amorphous SiO2 with 4.1 OH per nm², reaction O-H* + Ru(chd)(CO)3 → O-Ru(CO)3(chd·H)* (Ru(chd)(CO)3 = tricarbonyl(1,3-cyclohexadiene)ruthenium) at a full inhibitor layer of acetic acid (bound by AcOH + OH* → C2H3O2* + H2O; 3.4 per nm²), less one molecule per cell,, 1.45 nm² cell
functional: ωB97M-V//r2SCAN+rVV10
remark: not checked against measurements; an unconfirmed saddle; one patch of a glass that a learned potential made; the slab has a lower form
energy of the transition state with respect to the separated reactants: 0.77 eV
ΔE‡ (from the adsorbed state): 1.52 eV
increase in TS energy caused by the inhibitor, relative to the uninhibited surface, each at its best site: 0.87 eV